DFT results

CH₃Br in Cmc2₁ by r2SCAN+D3(BJ) (remark: without LO-TO splitting) -> maximum zone-center phonon frequency (no LO-TO splitting) 3200 cm-1
Nb₃CrAl₂Ge₂ in P3m1 by r2SCAN (remark: not the ground state; doubtful; without LO-TO splitting) -> maximum zone-center phonon frequency (no LO-TO splitting) 352 cm-1
TaAu₂ in Immm by PBEsol (remark: without LO-TO splitting) -> maximum zone-center phonon frequency (no LO-TO splitting) 159 cm-1
NbMoInC in P3̄m1 by SevenNet-l3i5 (machine-learned potential) (remark: without LO-TO splitting) -> maximum zone-center phonon frequency (no LO-TO splitting) 543 cm-1